W (space group Im-3m), adsorbed atomic H on the (110) surface, unreconstructed, with the step along [1-11], on the vicinal (5 4 -1) surface with terraces 11.6 Å wide, one H per 8.2 Å of step, with H at the step, bonded to 2 W of the step's foot and 1 W of the terrace by PBEsol (remark: not checked against measurements; on a coarse k-mesh; may be a saddle) => energy relative to the most stable step site 0.40 eV